Simulation summary

Within RPBE, Mo (molybdenum) [Im-3m] (in shear on (112) along [-1-11], other stresses relaxed) (remark: the same calculation in r2SCAN missed its lab check) is found to have an ideal shear strength (first peak of the true stress) of 14.8 GPa.

Cu (copper) [Fm-3m] (in shear on (111) along [11-2], other stresses relaxed) was studied in PBEsol (remark: the same calculation in r2SCAN missed its lab check), where its ideal shear strength (first peak of the true stress) equals 2.49 GPa.

An ordered substitutional alloy with Mg occupying 1/8 of the Al sites in AlN (aluminium nitride) [P63mc] (wurtzite structure, neutral Al7MgN8 cell of symmetry P3m1, in shear on (10-10) along [-12-10], other stresses relaxed) was studied in RPBE (remark: not checked against measurements; earlier instabilities weren't tested), where its ideal shear strength (first peak of the true stress) equals 13.5 GPa, its engineering shear strain at the peak stress equals 21 % and its change in the ideal shear strength from the pure host's equals -25.0 %.

Within r2SCAN, ZrB2 (zirconium boride) [P6/mmm] (AlB2-type structure, in shear on (11-22) along [-1-123], other stresses relaxed) (remark: this method missed its lab check) is found to have an ideal shear strength (first peak of the true stress) of 41.4 GPa and a ratio of the ideal strength to the shear modulus of 0.221.